We ran LAK on r²SCAN geometries on a Zn atom (bonded to 4 O; 3.64 Å from the defect) at interstitial H (charge -1; as a hydroxyl; nearest metals Zn at 2.3 Å, Zn at 2.5 Å, Zn at 2.6 Å, In at 2.7 Å and Ga at 3.3 Å) in amorphous InGaZnO4 (remark: such values missed their lab check; a learned potential made the glass; it may ionize in a larger cell; metals trap two of the electrons, and in HSE06 such forms are almost never as stable as charge +1) and found that its quadrupole coupling C_Q of ⁶⁷Zn is 17.1 MHz.